DFT results

At the r2SCAN meta-GGA level, tetragonal Al4Ga3La2Pd (space group P-4m2, no. 115) shows an energy of formation of -0.7 eV per atom.